First-principles data

At the PBEsol on HSE06 geometries level, a tin–zinc defect pair (Sn(In)–Zn(In)) in bixbyite In2O3 [Ia-3] (charge +1, spin 1/2, on the In site with 6 O at a mean 2.19 Å and the In site with 6 O at a mean 2.19 Å, about C1 symmetry, nucleus: In with 6 O at 2.15 to 2.19 Å, 2.17 Å from the atom with the most spin) (remark: a lower, rearranged state exists; the isotropic part lacks core polarization) shows an A_iso(¹¹⁵In) of -107 MHz and an anisotropic ¹¹⁵In hyperfine interaction constant b (A∥ = a + 2b) of -2.30 MHz.